formula	space group	functional	remark	result
ordered Zr0.2Ti0.8Rh	P4/mmm, #123	r²SCAN	elastically unstable	elastic constant C11 184 GPa; elastic constant C12 211 GPa; elastic constant C13 170 GPa; elastic constant C33 276 GPa; elastic constant C44 55.6 GPa; elastic constant C66 57.6 GPa
A15 W3Si	Pm-3n	r²SCAN	metallic, and in good metals electrons carry most of the heat	electronic thermal conductivity LσT at 300 K (Wiedemann–Franz) 52 W/m-K; bulk/shear modulus ratio 1.95; longitudinal elastic wave velocity (v_l) 5.56 km/s; shear wave velocity 3.07 km/s; Debye-averaged speed of sound 3.42 km/s; Debye temperature (Θ_D) 414 K; glass limit of κ_lat 1.1 W/m-K